According to optB88-vdW, SnIn$_7$Sb$_6$As$_2$ [Fmm2] (close pair) (remark: doubtful: it includes the strain energy of another functional's geometry) has a pair interaction energy (negative = attractive) of 0.345 eV.
At the r²SCAN+rVV10 level, AlGe$_{10}$Si [P1] (middle pair) (remark: doubtful: it includes the strain energy of another functional's geometry) shows a pair interaction energy (negative = attractive) of 0.068 eV.
According to vdW-DF-cx, Si9C8As [R3m] (far pair) (remark: doubtful: it includes the strain energy of another functional's geometry) has a pair interaction energy (negative = attractive) of -1.066 eV.
At the PET-OMat-S (machine-learned potential) level, Mg3Ni18Pt2B6 [Fmm2] (middle pair) shows a pair interaction energy (negative = attractive) of -0.085 eV.
At the r2SCAN level, Mg$_9$Te$_8$S [Cm] (close pair) shows a pair interaction energy (negative = attractive) of -0.008 eV.
According to PBEsol, Bi$_7$Sb (bismuth antimonide) [C2/m] (close pair) has a pair interaction energy (negative = attractive) of 0.009 eV.
At the PBE level, In$_2$Sc$_4$Y$_2$CN$_7$ [I-42m] (middle pair) (remark: doubtful) shows a pair interaction energy (negative = attractive) of -0.098 eV.
According to SCAN, GeSn$_3$PO$_7$ [P1] (close pair) (remark: doubtful: it includes the strain energy of another functional's geometry) has a pair interaction energy (negative = attractive) of -1.999 eV.
At the r²SCAN+D3(BJ) level, Ga$_9$In$_2$GeAs$_{12}$ [P3m1] (far pair) (remark: doubtful: it includes the strain energy of another functional's geometry) shows a pair interaction energy (negative = attractive) of -0.040 eV.
At the SevenNet-l3i5 (machine-learned potential) level, AlGa$_5$SiAs$_5$ [R3] (close pair) shows a pair interaction energy (negative = attractive) of -0.206 eV.
At the r2SCAN level, Na4Li2MnBrCl7 [Pmm2] (far pair) (remark: doubtful: it includes the strain energy of another functional's geometry) shows a pair interaction energy (negative = attractive) of 0.013 eV.
According to rSCAN, Al$_5$GeH$_{18}$ [C2] (far pair) (remark: doubtful: it includes the strain energy of another functional's geometry) has a pair interaction energy (negative = attractive) of -0.638 eV.
According to PBE, Ga$_2$Sc$_6$CN$_7$ [Cm] (close pair) (remark: doubtful: the cells may differ in a second way, such as a distortion that only some of them made, so their differences needn't come from the stated change) has a pair interaction energy (negative = attractive) of -0.872 eV.
According to PBE, Cd9TeSe8 [R3m] (far pair) has a pair interaction energy (negative = attractive) of -0.030 eV.
At the SevenNet-l3i5 (machine-learned potential) level, Hf$_9$Si$_9$C$_{16}$P$_2$ [R3m] (far pair) shows a pair interaction energy (negative = attractive) of 0.296 eV.
At the rVV10 level, In7Sb7S7P2Te12 [R3] (far pair) (remark: doubtful: the reference from which the result counts may be unsound) shows a pair interaction energy (negative = attractive) of 0.423 eV.